r²SCAN+U predicts that LiMnF4 (I41md) has a mean spins with what they induce (Mn) of 4 μB.
DFT (r2SCAN) gives Ni2RuPt (I-4m2) a mean spins with what they induce (Ru) of 0.70 μB.
r²SCAN+U gives iron phosphate (FePO4) (P6422) a mean spins with what they induce (Fe) of 5 μB.
DFT (r2SCAN) predicts that Hf4Fe2Ga5 (P2/m) has a mean spins with what they induce (Fe) of 0.83 μB.
DFT (r2SCAN) gives Ca2MgGe2 (P4/mbm) a mean spins with what they induce (Ca) of 0.14 μB and a mean spins with what they induce (Mg) of 0.12 μB.
DFT (r2SCAN) gives Ba2Gd2Si4O13 (C2/c) a mean spins with what they induce (Gd) of 7 μB.
r²SCAN+U gives SrVO3 (Cmcm) a mean spins with what they induce (V) of 1 μB.
r²SCAN+U predicts that Pb2Ni(PO4)2 (P21/c) has a mean spins with what they induce (Ni) of 2 μB.
r²SCAN+U predicts that Ag2FeAlO4 (P-3m1) has a mean spins with what they induce (Fe) of 5 μB.
r²SCAN+U+rVV10 gives Cs2CrCl6 (P63mc) a mean spins with what they induce (Cr) of 2 μB.
DFT (r2SCAN) gives dichromium pentoxide (Cr2O5) (Cmcm) a mean spins with what they induce (Cr) of 0.77 μB.
DFT (r2SCAN) gives LaYIn2 (Pmmm) a mean spins with what they induce (La) of 0.30 μB.
DFT (r2SCAN) gives V4NiAuC2 (P-6m2) a mean spins with what they induce (Ni) of 0.20 μB.
DFT (r2SCAN) gives Sr3Fe2TiO9 (P4/mmm) a mean spins with what they induce (Fe) of 3.97 μB.
DFT (r2SCAN) predicts that BaRhAsO6 (P312) has a mean spins with what they induce (Rh) of 2 μB.
DFT (r2SCAN) predicts that BaAgSn (P63/mmc) has a mean spins with what they induce (Sn) of 0.25 μB.
DFT (r2SCAN) predicts that KMo2O2Cl6 (C2/m) has a mean spins with what they induce (Mo) of 1.48 μB.
DFT (r2SCAN) gives Ba2FeN2 (C2/m) a mean spins with what they induce (Fe) of 3.05 μB.
DFT (r2SCAN) predicts that Ti2In5 (P4/mbm) has a mean spins with what they induce (Ti) of 0.81 μB.
DFT (r2SCAN) gives NaIrF5 (C2/c) (remark: Some of its fitted couplings may be false, so none of these values can be relied on) a mean spins with what they induce (Ir) of 1 μB.
DFT (r2SCAN) gives iron(III) tantalate (FeTaO4) (C2/m) a mean spins with what they induce (Fe) of 4.85 μB.
r²SCAN+U gives Ba2CoUO6 (Fm-3m) a mean spins with what they induce (Co) of 3 μB.
DFT (r2SCAN) gives TiFeSi (Pnma) a mean spins with what they induce (Fe) of 1.99 μB.
DFT (r2SCAN) predicts that MnAlW2O8 (P-1) has a mean spins with what they induce (Mn) of 4.81 μB.
r²SCAN+rVV10 gives Cu2MnSiTe4 (I-42m) a mean spins with what they induce (Mn) of 5 μB.
r²SCAN+U gives NiTiMoO6 (P42nm) a mean spins with what they induce (Ni) of 2 μB.
r²SCAN+U+rVV10 gives copper(II) fluorosulfate (CuS2O6F2) (P-1) a mean spins with what they induce (Cu) of 1 μB.
DFT (r2SCAN) gives SnRuSbO6 (P42nm) a mean spins with what they induce (Ru) of 1 μB.
r²SCAN+U+rVV10 gives BaMnBr4 (I41/amd) a mean spins with what they induce (Mn) of 5 μB.
r²SCAN+rVV10 gives K2OsBr6 (C2/m) a mean spins with what they induce (Os) of 2 μB.
r²SCAN+U gives LaMnF5 (C2/c) a mean spins with what they induce (Mn) of 5 μB.
DFT (r2SCAN) gives CuMg7O8 (P4/mmm) a mean spins with what they induce (Cu) of 0.99 μB.